crystal	system	functional	remark	BE of occupied level 8 (levels counted from the highest, degeneracies grouped) [eV]	BE of occupied level 9 (levels counted from the highest, degeneracies grouped) [eV]	BE of occupied level 10 (levels counted from the highest, degeneracies grouped) [eV]	BE of occupied level 11 (levels counted from the highest, degeneracies grouped) [eV]	BE of occupied level 12 (levels counted from the highest, degeneracies grouped) [eV]	BE of occupied level 13 (levels counted from the highest, degeneracies grouped) [eV]
gaseous AlMe2(CH2Ph)	name: (benzyl)dimethylaluminium	G0W0@ωB97X-D3(BJ)//ωB97X-D3(BJ)	not checked against measurements	13.8	14.1	14.4	15.4	16.9	18.9